{"formula": "tetragonal Ti2N (titanium nitride)", "sg": "#136", "case": "vacancy-mediated migration of Cr, Ti-site substitutional–vacancy pair, vacancy also on the Ti site", "xc": "PBEsol on r²SCAN geometries", "remark": "not checked against measurements; activation energies built on it missed their lab check", "migration barrier within the (001) plane [eV]": 2.81, "Em (3D), upper bound [eV]": 2.81, "highest saddle-point energy for solute jumps, relative to the most stable solute–vacancy pair [eV]": 2.81}
{"formula": "non-crystalline In-Zn oxide of metal composition In:Zn = 5:1", "case": "O atom (neighbours In at 2.08 Å (which has 5 O), In at 2.14 Å (6 O), In at 2.21 Å (6 O), In at 2.30 Å (6 O)), undefected host, quenched structure no. 5, broadening width 1 eV, energies corrected to reproduce the experimental peak in ZnO", "xc": "r²SCAN with half a core hole", "remark": "such values missed their lab check; a learned potential made the glass", "E_onset (O K-edge, σ = 0.25 Mb) [eV]": 531.87, "center of gravity of the O K-edge absorption from 528 to 548 eV [eV]": 538.44, "position of the 1st of 2 absorption peaks at the O K edge [eV]": 534.1, "E_peak (O K-edge XAS, 2nd of 2 peaks) [eV]": 540.1}
{"formula": "N on O's site near the interface of amorphous HfO2 on amorphous In2O3", "case": "2.3 Å into the amorphous In2O3 from interface 1", "xc": "TASK", "remark": "one site in one model; a metastable level in HSE06; the glass itself may hold the carrier; includes a wider rearrangement of the stack; an unsure charge correction; its depth differs with its charge; the same calculation in HSE06 missed its lab check", "defect level (+7/+6) above EV of a-In2O3 [eV]": 0.32}
{"formula": "cubic Nb", "sg": "#229", "case": "pure shear stress on the (110) plane in the [1-10] direction", "xc": "r²SCAN", "remark": "this method missed its lab check; in r2SCAN an instability sets in before the peak", "ideal shear strength (ISS) taken as the first peak in true stress [GPa]": 9.15, "ratio of ideal shear strength to shear modulus": 0.152}
{"formula": "reaction CHCHC* → CHC* + CH* on the Ru/Si termination of CsCl-type RuSi(110) precovered by Si at 14.4 per nm²", "case": "cell cross-section 0.97 nm^2", "xc": "r²SCAN+rVV10//rev-vdW-DF2", "remark": "the same calculation in rev-vdW-DF2 missed its lab check on clean surfaces' barriers; the surface itself rearranges; an adsorbed state may be short-lived; the barrier may be far too high, as the path may not begin at the reactant's lowest pose; the products may have a lower form, or attract", "reverse barrier height, Eb,rev, from products at infinite separation on the surface [eV]": 2.08}
{"formula": "wurtzite BeO", "case": "interstitial Cu diffusion, path: the lowest for long-range travel within one plane, charge 0", "xc": "r²SCAN", "remark": "a rival form or path lies close; not checked against measurements", "volume of migration, defined as +∂Em/∂p [Å³]": 1.1}
{"formula": "entrance-channel complex of the gas-phase RhCl(CO)2 + Ga(CH3)3 → Rh(CH3)(CO)2 + Ga(CH3)2Cl exchange reaction", "case": "S = 0", "xc": "ωB97X-D3(BJ)", "entropy relative to the separated reactants at 298 K and 1 bar [J/(mol K)]": -183.9, "internuclear distance R(Rh–Ga) of the additional bond between the two reactant fragments [Å]": 2.44, "MBO of the extra Rh–Ga bond between the two reactants": 0.51, "Hirshfeld group charge Q of the atoms originating from the first reactant [e]": -0.05}
{"formula": "N on O's site near the interface of amorphous Al2O3 on amorphous InGaZnO4", "case": "1.8 Å into the amorphous InGaZnO4 from interface 2, at a site bonded to 2 In + 2 Zn", "xc": "TASK", "remark": "one site in one model; includes a wider rearrangement of the stack; not converged with the cell's size; the same calculation in HSE06 missed its lab check", "effective electron correlation energy, U_eff, of the defect in charge state +1 [eV]": -0.32}
{"formula": "Ga7AlAs8", "sg": "F-43m", "case": "Pt on Ga's site, an ordered alloy, on the 4a site with 4 As neighbours at a mean 2.46 Å", "xc": "r²SCAN", "remark": "this charge state isn't settled", "shortest Pt–As bond length, q = +1 [Å]": 2.42, "Δr(Pt) from the lattice site, q = +1 [Å]": 0.09}
{"formula": "S diffusion along the coincidence interface of Rh(111) with N-terminated TiN(111)", "case": "matched at 16:13 surface cells, rotated by 13.9°, TiN strained by -0.4% and -0.4%", "xc": "PBEsol", "remark": "the same calculation in r2SCAN missed its lab check; an idealized interface", "[-101] diffusion activation energy, migration plus any defect formation [eV]": 1.50, "[1-21] diffusion activation energy, migration plus any defect formation [eV]": 1.50, "activation energy in the easiest direction minus the bulk value [eV]": -1.00, "Qgb,min − Q_bulk + E_seg [eV]": -2.02}
{"formula": "Ga2O3 in the amorphous phase", "case": "O atom (bonded to 3 Ga; 3.89 Å from the defect) at interstitial H (charge -1; as a hydroxyl; nearest metals Ga at 2.3 Å, Ga at 2.3 Å, Ga at 2.4 Å, Ga at 2.5 Å and Ga at 2.9 Å)", "xc": "r²SCAN", "remark": "such values missed their lab check; a learned potential made the glass; metals trap two of the electrons; includes a lasting rearrangement of the glass", "¹⁷O quadrupole coupling constant (C_Q) [MHz]": 5.33, "electric field gradient asymmetry parameter": 0.26}
{"formula": "a single S adatom on monolayer h-BN", "xc": "rev-vdW-DF2", "remark": "not checked against measurements", "adsorption energy relative to the free atom (negative = bound) [eV]": -0.951}
{"formula": "(In, Cl) co-doped anatase TiO2 (1 In_Ti + 1 Cl_O in 16 f.u.)", "case": "min-energy config. found, stress = 0, SG Pm", "xc": "DD-PBE0 on r²SCAN+rVV10 geometries", "remark": "not checked against measurements", "calculated energy band gap [eV]": 3.5}
{"formula": "entrance complex for the Ta(CH2)(CH3)2Cl2 + CH4 abstraction channel of the gas-phase Ta(CH3)3Cl2 + CH3 reaction", "case": "S = 1/2", "xc": "r²SCAN-D4//ωB97X-D3(BJ)", "remark": "not checked against measurements", "H_rel (298 K, separated reactants as zero) [kJ/mol]": 0.3}
{"formula": "Zn2SnO4 (P4122) with 12.5% of the Sn sites occupied by Ce (1.5×10²¹ cm⁻³)", "case": "periodically repeated neutral dopants, lattice constants fixed at the undoped r2SCAN values, no SOC", "xc": "r²SCAN", "remark": "not checked against measurements", "conduction-band velocity normalised to the undoped value, after correction for supercell folding, at the energy to which one electron per dopant would fill the band": 0.97, "unfolded CB spectral weight at EF assuming 1 e⁻ per dopant [%]": 81, "projection of the conduction band onto Ce atoms at the Fermi energy for one electron per dopant atom [%]": 6.2, "contribution of the replaced host atom to the conduction band before doping, at the Fermi level for one electron per dopant [%]": 2.7}
{"formula": "bare Ru(0001)", "case": "band of the umbrella of CH3 bonded to three Ru (one mode per cell) at the reacting site after the step NMe2* → NMe* + CH3* (earlier: NMe2 is adsorbed alone), 1.0 nm² cell", "xc": "r²SCAN+rVV10", "remark": "not checked against measurements; the product may have lower forms", "infrared band strength per cell for out-of-plane polarisation [km/mol]": 16}
{"formula": "the reaction Rh(MeCp)(chd)* → Rh(chd)* + (MeCp)* on Rh(211) precovered with 7.9 O per nm²", "case": "1.78 nm² cell, chd: 1,3-cyclohexadiene", "xc": "RPBE//rev-vdW-DF2", "remark": "the layer rearranges into a higher form than its reference, and a lower one may exist; an adsorbate's ring lies on the surface, and has nearly left its metal; the reactant is unbound in this method, so this means little", "activation energy (Ea) relative to the adsorbed reactant state [eV]": 0.07}
{"formula": "homogeneous gas-phase protolytic reaction between In(CH3)3 and PH3 producing In(CH3)2(PH2) and CH4", "xc": "ωB97M-V//ωB97X-D3(BJ)", "reaction enthalpy ΔHr (298 K) [kJ/mol]": -75.7, "ΔG of reaction at 100 °C and 1 bar [kJ/mol]": -72.2, "ΔG of reaction at 200 °C and 1 bar [kJ/mol]": -71.4, "ΔG of reaction at 300 °C and 1 bar [kJ/mol]": -70.6, "ΔG of reaction at 400 °C and 1 bar [kJ/mol]": -69.8}
{"formula": "gaseous NbF5(thf)", "case": "name: pentafluoro(tetrahydrofuran)niobium", "xc": "PBE0-D3(BJ)//ωB97X-D3(BJ)", "remark": "not checked against measurements", "vertical ionization potential [eV]": 10.97, "first adiabatic ionization energy (cation fragmented but still loosely held together) [eV]": 9.81, "EA (vertical) [eV]": 0.51, "adiabatic electron affinity [eV]": 1.23, "vertical electron detachment energy of the anion [eV]": 2.07}
{"formula": "the gas-phase reaction CoCp2 + Si(OCH3)(OSiH3)3 → Co(CH3O)Cp + Si(OSiH3)3(cyclo[CHCHCHCHCH])", "case": "second reactant: a molecular model of a methoxy group; surface modeled: silica", "xc": "transition-state theory with Eckart tunneling on PW6B95-D3(BJ)//ωB97X-D3(BJ)", "remark": "not checked against measurements; another of the model's groups binds in the highest saddle, which may lie too low; needs a change of spin, so may be far slower; another path, which needs no crossing of spins, may set the rate", "log10 k_inf (quartet channel, T = 100 °C, k_inf in cm3 molecule-1 s-1)": -34.3, "log10 k_inf (quartet channel, T = 200 °C, k_inf in cm3 molecule-1 s-1)": -30.3, "log10 k_inf (quartet channel, T = 300 °C, k_inf in cm3 molecule-1 s-1)": -27.8, "log10 k_inf (quartet channel, T = 400 °C, k_inf in cm3 molecule-1 s-1)": -26.0}
{"formula": "amorphous Ga-Zn oxide (Ga:Zn = 2:1)", "case": "Ga atom (bonded to 4 O; 3.07 Å from the defect) at an O vacancy (charge +2; the missing O was bonded to 2 Ga and 1 Zn; nearest metals Zn at 1.7 Å, Ga at 2.2 Å, Ga at 2.6 Å, Ga at 3.1 Å and Zn at 3.1 Å)", "xc": "HSE06 on r²SCAN geometries", "remark": "such values missed their lab check; a learned potential made the glass; includes a lasting rearrangement of the glass", "⁷¹Ga quadrupolar coupling constant C_Q [MHz]": -12.3}
{"formula": "Si_Ga substitutional defect near the SiO2/GaN interface, polar-face model", "case": "3.3 Å from the SiO2/Ga-face GaN(0001) interface (interface 1), on the GaN side", "xc": "HISS", "remark": "one site in one model; one charge is only metastable; the same calculation in HSE06 missed its lab check", "E(0/-1) − EV, with EV of GaN [eV]": 4.17}
{"formula": "amorphous In-Ga oxide (In:Ga = 1:2)", "case": "O atom (neighbours Ga at 1.90 Å (which has 4 O), Ga at 1.97 Å (5 O), In at 2.20 Å (5 O), In at 2.24 Å (6 O); 2.45 Å from the defect) at an O vacancy holding one H (charge +1; as H on metal; the missing O was bonded to 1 In and 2 Ga; nearest metals Ga at 1.7 Å, In at 2.0 Å, Ga at 2.6 Å, Ga at 3.3 Å and In at 3.4 Å)", "xc": "HSE06 on r²SCAN geometries", "remark": "such values missed their lab check; a learned potential made the glass", "¹⁷O quadrupole coupling constant (C_Q) [MHz]": 2.68, "electric field gradient asymmetry parameter": 0.79}
{"formula": "amorphous phase of In-Ga-Zn-O with 1:4:1 cation stoichiometry", "case": "O atom (bonded to 3 Ga; 3.78 Å from the defect) at an O vacancy holding one H (charge -1; as H on metal; the missing O was bonded to 2 Ga; nearest metals Ga at 1.9 Å, Ga at 2.3 Å, Zn at 2.6 Å, Ga at 2.9 Å and Zn at 3.0 Å)", "xc": "r²SCAN", "remark": "not checked against measurements; a learned potential made the glass; metals trap two of the electrons, and in HSE06 such forms are almost never as stable as charge +1; without the cell's charged background, about 0.2 eV higher per unit of positive charge; with the core hole its sign may differ", "initial-state O 1s binding energy relative to the average for oxygen in the defect-free film [eV]": 0.16, "initial-state O 1s core-level binding energy shift relative to the same atom in the defect-free structure [eV]": 0.16}
{"formula": "(110)-oriented Si slab with one Si-H bond per top atom, to which 0.8 HCl per nm² is then added", "case": "recoil ejection of SiCl from the surface, COM kick to SiCl along the outward normal, E_recoil = 10.49 eV, 3 Si-Si bonds to slab, group's Si at depth 2.59 Å from topmost atom, A_cell = 1.25 nm², T = 0 K, one run", "xc": "r²SCAN molecular dynamics", "largest force drawing SiCl back toward the surface [eV/Å]": 4.09, "SiCl rise at max. force [Å]": 1.34, "outgoing polar angle θ_out of SiCl at the point of escape [°]": 62, "surface-parallel component of the SiCl translational energy at escape [eV]": 0.52, "internal kinetic energy E_kin,int of SiCl on clearing the surface [eV]": 0.54, "slab kinetic energy at the moment of SiCl escape [eV]": 2.00}
{"formula": "amorphous HfO2/amorphous InGaZn4O7 heterostructure", "case": "O vacancy with added 2 H (charge +4; 2.0 Å into the amorphous InGaZn4O7 from the interface; nearest its centre are H at 0.8 Å, O at 1.3 Å and O at 1.5 Å) in a stack", "xc": "PBEsol on HSE06 geometries", "remark": "atoms' shifts narrowly missed their lab check; one small model of the interface; includes a wider rearrangement of the stack; the passivant doesn't stay bonded at the defect", "defect-induced initial-state O 1s core-level shift for one atom 3.0 Å from the defect center [eV]": 0.42, "defect-induced initial-state O 1s core-level shift for one atom 3.1 Å from the defect center [eV]": 0.54, "defect-induced initial-state In 3d core-level shift for one atom 3.6 Å from the defect center [eV]": 0.50, "defect-induced initial-state Ga 2p core-level shift for one atom 3.8 Å from the defect center [eV]": 1.00, "defect-induced initial-state O 1s core-level shift for one atom 4.2 Å from the defect center [eV]": 1.27, "defect-induced initial-state Zn 2p core-level shift for one atom 4.4 Å from the defect center [eV]": 0.57}
{"formula": "HfSiO4", "sg": "I41/amd", "case": "F on O's site next to Y on Hf's site, charge 0, atom: Y with 7 O at 2.15 to 2.39 Å and 1 F at 2.32 Å, part of the defect", "xc": "r²SCAN", "ground-state partial charge on yttrium from Bader analysis [e]": 2.29}
{"formula": "amorphous phase of In-Ga-Zn-O with 2:3:1 cation stoichiometry", "case": "O atom (bonded to 1 In, 1 Ga and 1 Zn at 1.94 to 2.15 Å), pristine structure from quench run 5", "xc": "r²SCAN", "remark": "such values missed their lab check; a learned potential made the glass", "¹⁷O quadrupole coupling constant (C_Q) [MHz]": 4.06, "electric field gradient asymmetry parameter": 0.61}
{"formula": "hexagonal La2O3", "sg": "P-3m1", "case": "Al on La's site next to a vacancy of O, charge +1, spin 1/2, on the O site with 6 La at a mean 2.73 Å, about Cs symmetry, nucleus: La with 6 O at 2.34 to 2.77 Å, 3.89 Å from the atom with the most spin, mean of 2 alike", "xc": "PBEsol on HSE06 geometries", "site spin magnetisation (Voronoi-cell integration) [electrons]": 0.148}
{"formula": "ZnSnO3 glass", "case": "reaction Zn-O + H2O → Zn-OH + H-O of one molecule with one Zn-O bond, local environment of one typical 2.06 Å bond: 4 O around the attacked Zn, 3 Zn and 1 Sn around the departing O, with angles of 86°, 109° and 118° to the bond at the latter", "xc": "r²SCAN on r²SCAN+rVV10 geometries", "remark": "the same calculation in r2SCAN+rVV10 missed its lab check on reaction energies; a learned potential made the glass; other bonds change too; the search is unsure in glasses with a metal", "product-state energy with the free molecule plus empty glass as the zero of energy (negative = more stable) [eV]": 0.88}
{"formula": "(2×1) phase of H-covered Ge(001)", "case": "reaction GeCl4(g) + H* → GeCl3* + HCl(g) (exchange with a surface group; the two bonds swap partners) at a surface Sn atom next to Ge, periodic surface cell, 2.56 nm²", "xc": "r²SCAN+rVV10", "remark": "not checked against measurements", "energy of reaction between isolated reactants and isolated products [eV]": -0.53}
{"formula": "pristine RuO2(110)", "case": "ordered monolayer of the phosphonic acid C18H39O3P (R-PO(OH)2 → RPO3H* + H*, R = octadecyl, H* on a surface anion)", "xc": "optB88-vdW on rev-vdW-DF2 geometries", "remark": "this kind of calculation missed its lab check; r2SCAN+rVV10's magnetism here may be an artefact; at one density or more, not every molecule is bonded to the surface; at one density or more, protons moved, so the layer isn't quite the equation's product; at one density or more, without spin, though the layer may be magnetic; at one density or more, a proton has passed between the heads, so the equation gives their average form", "surface coverage that minimizes the energy per molecule (out of 2.55, 3.4 and 5.1) [molecules/nm²]": 2.55}